Simulation summary

Stillinger-Weber (force field) predicts that ordered CdSe₀.₂₅S₀.₂₅Te₀.₅ (space group Pm) has a mixing enthalpy with respect to P3m1 Cd₂STe and P3m1 Cd₂SeTe of 0.190 meV per atom.
PBEsol predicts that ordered CdSe₀.₁₂₅S₀.₃₇₅Te₀.₅ (space group P3m1) has a mixing enthalpy with respect to P3m1 Cd₂STe and P3m1 Cd₂SeTe of -0.067 meV per atom, a Voigt–Reuss–Hill shear modulus of 12.07 GPa, an E_Hill of 33.63 GPa, a c11 of 68.80 GPa, a c12 of 45.49 GPa and a c13 of 39.68 GPa.